Simulation summary

* Si3GeC2 [Pm]: r²SCAN calculated Eg 0.0 eV
* HgInGaTe4 [I-4], Si substituting for In, 1 in 5: r²SCAN (remark: doubtful) substitution energy 1.8 eV
* NbMoS4 [P-3m1], As_S center (site 4 of 4), dopant: As, 12.5%: PBE+D3(BJ) (remark: doubtful) density of states N(E) averaged over approximately EF ± 0.4 eV 0.563 states/eV per atom
* SnSi11 [Cm]: GFN1-xTB (tight binding) G_Hill 42.45 GPa, aggregate Young's modulus Y (VRH) 108.4 GPa, VRH Poisson's ratio 0.277, empirically predicted hardness HV 6.409 GPa
* PtPd2 [I4/mmm], (001) surface, 11.9 Å film: PBEsol density of states N(E) averaged over approximately EF ± 0.2 eV 2.112 states/eV per atom
* CuPt-ordered InAlP2(11-20), 4.0 Å thin film: PBE+D3 E_vac − E_VBM 5.7 eV
* BSbO4 [I-4], (100) surface, 12.0 Å film: rSCAN E_vac − E_VBM 6.8 eV
* TiMo2IrO8 [P2/m]: TPSS (remark: doubtful: it includes the strain energy of another functional's geometry) heat of formation -1.9 eV atom⁻¹
* inverse perovskite Ti3InC: PBE density of states N(E) averaged over approximately EF ± 0.4 eV 0.750 states/eV per atom
* Sb2Se2Te, Bi_Te center in a sheet, 1 in every 7 substituted: PBE workfunction 5.4 eV
* Sc2SeTe2 [R3m]: PBE+D3(BJ) lattice constant a 3.999 Å, c lattice constant 29.16 Å, crystal density 5.230 g/cm^3, avg. NN distance rNN 2.773 Å, average interlayer spacing 9.721 Å
* GaInAsSb(11-20) [P3m1], 6.6 Å thin film: MS2 EA 4.4 eV